DFT results

When an O atom (bonded to 3 In and 1 Zn; 3.06 Å from the defect) at an O vacancy (charge 0; the missing O was bonded to 1 In, 1 Ga and 1 Zn; nearest metals Zn at 1.3 Å, Ga at 2.0 Å, In at 2.4 Å, Ga at 3.2 Å and Ga at 3.5 Å) in amorphous InGaZnO4 (cooled at 270 K/ps) is calculated with LAK on r2SCAN geometries (remark: such values missed their lab check; a learned potential made the glass), the ¹⁷O quadrupole coupling C_Q (eQV_zz/h) is 1.80 MHz. When one Fe atom on free-standing monolayer 1H-NbS2 with one S vacancy in the upper face is calculated with r2SCAN+rVV10 on rev-vdW-DF2 geometries (remark: this method missed its lab check; noisy, as this method makes the sheet falsely magnetic), the E$_{b}$ at the lowest-energy site, relative to the free atom (positive = bound) is 4.21 eV, the transition-state energy for penetration relative to the free atom is -1.90 eV, the relative energy of the deepest site (zero: adatom on pristine sheet) is 0.11 eV and the E$_{TS}$ for penetration vs. adatom on the pristine sheet is 2.42 eV. When polar Pca2₁ orthorhombic HfO$_{2}$ (biaxial strain +1% in the (011) film plane, domain-wall-free switching through Pbcm with oxygen anions penetrating the cation planes) is calculated with HSE06 on r2SCAN+rVV10 geometries (remark: not checked against measurements), the energy barrier to polarisation reversal, ΔE$_{b}$ is 201.9 meV per formula unit. We ran ωB97M-V/SMD//B3LYP-D4 on the fifth intermediate in the aqueous cleavage of the Si-N bond of SiF3-N(SiH3)2 (a cluster model of silicon nitride) by H2PO4⁻ (3 further explicit waters, etchant at 1 mol/L, associative path; at this point: adduct) and found that its Wiberg bond index (WBI) for the Si-N bond to the departing group is 0.41, its intrinsic atomic orbital partial charge on the central silicon atom is 1.91 e and its IAO atomic charge on the departing N atom is -1.10 e. When D022 Al$_{3}$V in I4/mmm (D0_22 structure, (101) single crystal, transport along [010], fully diffuse surface scattering (p = 0)) is calculated with r2SCAN + a Boltzmann size-effect model (remark: not checked against measurements; its bulk resistivity comes from a calculation that missed its lab check), the electrical resistivity at T = 295 K for a square cross-section interconnect line with 5 nm width is 293 uOhm cm, the electrical resistivity at T = 295 K for a square cross-section interconnect line with 10 nm width is 173 uOhm cm and the electrical resistivity at T = 295 K for a square cross-section interconnect line with 20 nm width is 109 uOhm cm. When the reaction O-H* + Ru(acac)3 → O-Ru(acac)2* + Hacac (Ru(acac)3 = tris(acetylacetonato)ruthenium) at a full inhibitor layer of acetic acid (bound by AcOH + OH* → C2H3O2* + H2O; 3.4 per nm²), less one molecule per cell, on non-crystalline SiO$_{2}$ with 4.1 surface OH groups per square nanometer (1.45 nm² supercell, gas pressure 10 Pa) is calculated with transition-state theory on HSE06-D3(BJ)//r2SCAN+rVV10 (remark: not checked against measurements; crowded by its periodic images; from a constrained structure, not a true saddle; one patch of a glass that a learned potential made; the slab has a lower form; the top may be a constrained point on the way into the layer; with estimated vibrations), the Arrhenius parameter E$_{a}$ for the rate constant from the adsorbed state at 250 °C is 1.77 eV and the log10 of the forward rate constant from the adsorbed state (s⁻¹) at 250 °C is -6.6. We ran r2SCAN+rVV10 on MoO2Cl2 adsorbed on a full inhibitor layer of methanethiol (bound by MeSH → CH3S* + ½ H2; 7.8 per nm²) on bare Mo(110) slab (simulation cell cross-section 1.54 nm²) (remark: not checked against measurements; the adsorbed precursor is ionized, so this holds only at about one per cell) and found that its non-dissociative adsorption energy (negative if bound) is -1.19 eV. When S⁻ formation from gaseous RhS$_{2}$ by electron-induced ion-pair dissociation, leaving RhS⁺ is calculated with r2SCAN-D4//ωB97X-D3(BJ) (remark: not checked against measurements; a ground state's spin is unsure; a species has a lower, rearranged form), the thermodynamic threshold (T = 0 K) is 9.83 eV. We ran scalar-relativistic Hartree-Fock on the Be + Y system (two neutral atoms in free space) (b = 0 trajectory on the lowest electronic state found, as a function of relative translational energy) (remark: not checked against measurements) and found that its minimum internuclear distance at a collision energy of 1000 eV is 0.3478 Å and its minimum internuclear distance at a collision energy of 3000 eV is 0.2036 Å. When one impact of a neutral 25 eV He atom on H-Si(100)(2×1) with one Si-H bond on each dimer atom (incident along the normal, on a line that passes 1.92 Å from Si 1.2 Å below the top and 0.14 Å from Si 2.5 Å below the top, slab at 0 K) is calculated with r2SCAN molecular dynamics (remark: the pseudopotentials make the closest collision's repulsion too low; one trajectory, not a mean), the maximum depth d$_{max}$ of He below the topmost host atom (negative above it) is 1.71 Å, the projectile–H d$_{min}$ over the whole run is 1.85 Å, the projectile–Si d$_{min}$ over the whole run is 0.81 Å, the energy of the most energetic Si recoil in the target is 8.39 eV and the energy of the most energetic H recoil in the target is 0.03 eV. When Ta-for-Hf substitution at the (100)-plane 180° ferroelectric domain wall in o-phase (Pca2_1) HfO$_{2}$ (same tetragonal distortion in both domains, no polar-layer offset, q = +1, defect at nonpolar parent coordinates (0, 0, 0), 51 Å² of DW per defect, DW motion without O leaving its cation tetrahedron) is calculated with PBEsol on r2SCAN+rVV10 geometries (remark: not checked against measurements; depends on the cell's width), the clean-wall barrier for an equal wall area is 0.321 eV. We ran PBEsol on Mo-doped Rh Σ5 (210)[001] symmetric tilt grain boundary (fcc) (1 solute atom per 0.81 nm²) (remark: only its sign in r2SCAN was checked against measurements) and found that its Rice-Wang change in cleavage work per impurity atom (negative when embrittling), impurity left in place on cleavage is 0.30 eV.